Calculated properties

Formula  Space group  Method  Result
C12H8Cl3NO2S  P-1  r2SCAN+rVV10  C44 1.7 GPa; C55 5.1 GPa; C66 7.2 GPa; C14 -2.1 GPa; C15 -2.6 GPa; C16 0.9 GPa
GaRhSr2  R3m  r2SCAN+rVV10  C11 66.4 GPa; C12 40.4 GPa; C13 12.8 GPa; C33 33.4 GPa; C44 4.9 GPa; C14 1.9 GPa
La2Ag3Zn4In  P-4m2  r²SCAN  C11 91.9 GPa; C12 60.0 GPa; C13 69.5 GPa; C33 89.2 GPa; C44 24.2 GPa; C66 7.1 GPa
Ag9Ge2O11N  P1  r²SCAN  C24 10.9 GPa; C25 -1.0 GPa; C26 -9.7 GPa; C34 16.3 GPa; C35 0.0 GPa; C36 -14.7 GPa
Ge7Si9  P1  r²SCAN  C11 179 GPa; C12 25.4 GPa; C13 53.6 GPa; C22 179 GPa; C23 53.6 GPa; C33 150 GPa
T2-MgAl2C2  P-3m1  r²SCAN  C11 357 GPa; C12 86.9 GPa; C13 47.8 GPa; C33 245 GPa; C44 92.3 GPa; C14 -57.9 GPa
CaB6  Pm-3m  r²SCAN  C11 454 GPa; C12 6.0 GPa; C44 46.1 GPa
TiMgO3  P-1  r²SCAN  C44 20.7 GPa; C55 39.4 GPa; C66 45.3 GPa; C14 -14.5 GPa; C15 -8.4 GPa; C16 20.9 GPa
C12H26Cl2N2O2  P-1  r2SCAN+rVV10  C24 -4.9 GPa; C25 3.1 GPa; C26 -2.8 GPa; C34 -4.1 GPa; C35 2.3 GPa; C36 -3.0 GPa
AlRhNiHf  F-43m  r²SCAN  C11 233 GPa; C12 163 GPa; C44 87.5 GPa
Ga2PdLa2  C2/m  r²SCAN  C11 81.5 GPa; C12 53.3 GPa; C13 50.7 GPa; C22 121 GPa; C23 55.2 GPa; C33 117 GPa
AlMnCu2Se4  I-42m  r²SCAN  C11 80.6 GPa; C12 62.1 GPa; C13 56.0 GPa; C33 81.8 GPa; C44 26.2 GPa; C66 26.8 GPa
InRu2P  Pmmn  r²SCAN  C11 223 GPa; C12 118 GPa; C13 119 GPa; C22 357 GPa; C23 101 GPa; C33 290 GPa
CrBiGeO5  P-1  r2SCAN+U  C11 187 GPa; C12 83.1 GPa; C13 70.8 GPa; C22 247 GPa; C23 83.2 GPa; C33 207 GPa
Ca6Ag2In  Immm  r²SCAN  C11 48.1 GPa; C12 22.3 GPa; C13 20.9 GPa; C22 41.9 GPa; C23 14.3 GPa; C33 49.2 GPa
NiP4  C2/m  r²SCAN  C11 249 GPa; C12 87.0 GPa; C13 53.7 GPa; C22 131 GPa; C23 88.8 GPa; C33 172 GPa
GeSbTe3  P21/m  r2SCAN+rVV10  C11 59.1 GPa; C12 36.5 GPa; C13 19.8 GPa; C22 61.3 GPa; C23 21.2 GPa; C33 38.9 GPa
CsTiP2O7  P21/c  r2SCAN+U  C44 27.2 GPa; C55 36.6 GPa; C66 59.7 GPa; C15 0.8 GPa; C25 6.0 GPa; C35 1.9 GPa
In2Sr3Si4  C2/m  r²SCAN  C46 0.7 GPa
CrKCs2H6  Fm-3m  r²SCAN  C11 39.6 GPa; C12 13.6 GPa; C44 15.7 GPa
Ag3PTe4  Pmn21  r2SCAN+rVV10  C11 57.2 GPa; C12 35.8 GPa; C13 24.2 GPa; C22 60.5 GPa; C23 34.3 GPa; C33 66.7 GPa
Sn3Zr5B  P63/mcm  r²SCAN  C11 231 GPa; C12 72.8 GPa; C13 54.8 GPa; C33 220 GPa; C44 82.0 GPa
Ge2ON2  Cmc21  r²SCAN  C44 105 GPa; C55 36.9 GPa; C66 47.2 GPa
CaGe2  P-3m1  r²SCAN  C11 118 GPa; C12 29.6 GPa; C13 28.3 GPa; C33 106 GPa; C44 42.5 GPa; C14 -7.2 GPa
CrAsTe  Pca21  r²SCAN  C11 163 GPa; C12 33.6 GPa; C13 34.1 GPa; C22 156 GPa; C23 32.3 GPa; C33 166 GPa
SnK2Te3  Cmce  r2SCAN+rVV10  C44 12.7 GPa; C55 11.4 GPa; C66 5.8 GPa
kononovite (NaMgSO4F)  -  r²SCAN  C11 102 GPa; C12 34.8 GPa; C13 34.7 GPa; C22 177 GPa; C23 42.5 GPa; C33 118 GPa
filled skutterudite Pt4LaGe12  -  r²SCAN  C11 173 GPa; C12 90.6 GPa; C44 15.7 GPa
AgCuHf4  P4/mmm  r²SCAN  C11 206 GPa; C12 68.0 GPa; C13 97.5 GPa; C33 163 GPa; C44 73.7 GPa; C66 47.7 GPa
Co4TaTi3  R-3m  r²SCAN  C11 287 GPa; C12 125 GPa; C13 119 GPa; C33 293 GPa; C44 78.7 GPa; C14 -9.3 GPa
V2SrTeO8  C2/m  r²SCAN  C44 43.3 GPa; C55 29.3 GPa; C66 18.5 GPa; C15 -17.0 GPa; C25 -10.3 GPa; C35 -6.1 GPa
Ca2MgZn4Si3  P-4m2  r²SCAN  C11 136 GPa; C12 36.6 GPa; C13 33.5 GPa; C33 156 GPa; C44 53.4 GPa; C66 42.9 GPa